SrMg2Sn2O7 (I4/mmm) by r²SCAN → mean Bader atomic volume of strontium 17.2 Å3, mean Bader atomic volume of magnesium 4.6 Å3, mean Bader atomic volume of tin 9.3 Å3, mean Bader atomic volume of oxygen 14.2 Å3
Tl2CuMgCl5 (Cmc21) by r²SCAN+rVV10 → mean Bader atomic volume of thallium 29.2 Å3, mean Bader atomic volume of copper 15.4 Å3, mean Bader atomic volume of magnesium 5.7 Å3, mean Bader atomic volume of chlorine 28.9 Å3
LaYPt4 (F-43m) by r²SCAN → mean Bader atomic volume of lanthanum 19.5 Å3, mean Bader atomic volume of yttrium 14.9 Å3, mean Bader atomic volume of platinum 20.4 Å3
Nb4Mo2Al3C3 (C2/c) by r²SCAN → mean Bader atomic volume of niobium 14.4 Å3, mean Bader atomic volume of molybdenum 16.6 Å3, mean Bader atomic volume of aluminum 15.8 Å3, mean Bader atomic volume of carbon 10.2 Å3
Ac2CdZrO6 (P21/c) by r²SCAN → mean Bader atomic volume of cadmium 13.9 Å3, mean Bader atomic volume of actinium 21.4 Å3, mean Bader atomic volume of zirconium 9.9 Å3, mean Bader atomic volume of oxygen 14.1 Å3
RbMo3S3 (P63/m) by r²SCAN → mean Bader atomic volume of rubidium 28.0 Å3, mean Bader atomic volume of molybdenum 14.2 Å3, mean Bader atomic volume of sulfur 29.4 Å3
CsTlIBr (R3m) by r²SCAN+rVV10 → mean Bader atomic volume of cesium 39.6 Å3, mean Bader atomic volume of thallium 33.9 Å3, mean Bader atomic volume of iodine 55.1 Å3, mean Bader atomic volume of bromine 44.0 Å3
Zr4O5N2 (P1) by r²SCAN → mean Bader atomic volume of zirconium 10.3 Å3, mean Bader atomic volume of oxygen 12.1 Å3, mean Bader atomic volume of nitrogen 15.0 Å3